{"compound": "yttrium zirconium selenide (YZrSe₃)", "space_group": "P2₁/m", "system": "(010) face, 3.8 Å slab", "method": "PET-MAD-S 1.6 (machine-learned potential)", "surface formation energy [J m-2]": 0.45}
{"compound": "BaIrIn2", "space_group": "Cmcm", "system": "(110) surface, 4.1 Å film", "method": "HSEsol+SOC", "density of states N(E) averaged over approximately E_F ± 0.2 eV [states/eV per atom]": 0.401}
{"compound": "Ir-Co-Ni compound IrCo₂Ni", "space_group": "P4/mmm", "method": "GGA-PBEsol", "bulk modulus B [GPa]": 245}
{"compound": "La-Sc-Zn compound LaSc₃Zn₄", "space_group": "P4/mmm", "system": "Mg incorporated on the Sc sublattice (Mg_Sc) (site 2 of 3), 1 out of 12", "method": "r²SCAN", "energy of substitution [eV]": 0.26}